DFT results

clean (010)-oriented NiSi surface (Pnma convention, b shorter than a and c), surface Ni atom (bonded to 6 Si, and to Si of the adsorbate; 1.3 Å below the adsorbate-free surface's top heavy atom) beside reacted SiH2 (split into SiH (on Ni and Si) and H (on Ni)), θ = 0.89 nm⁻² by r2SCAN ΔSCF on r2SCAN+rVV10 geometries (remark: its lab check passed, but had no case like this; the thin slab distorts; the surface is metastable, as it has a lower form; its calibration, in a metal, may not carry over; other products may be lower) -> Ni 2p3/2 core-level binding energy (CLBE, Fermi-level reference, aligned to one measured peak) 853.41 eV
bare NiAl(110), surface Ni atom (bonded to 6 Al and 4 Ni, and to I of the adsorbate; 0.1 Å below the adsorbate-free surface's top heavy atom; one of 2 alike) beside intact adsorbed SiH2I2, coverage 1.08 per nm² by r2SCAN ΔSCF on r2SCAN+rVV10 geometries (remark: its lab check passed, but had no case like this; partly dissociated, with a bond stretched by over 18%) -> Ni 2p3/2 core-level binding energy (CLBE, Fermi-level reference, aligned to one measured peak) 852.65 eV, Ni 2p3/2 relative binding energy (substrate line set to zero) -0.22 eV, initial-state component of the Ni 2p3/2 binding energy shift with respect to the substrate line -0.29 eV, final-state (screening) contribution to the Ni 2p3/2 binding energy shift from the substrate line 0.07 eV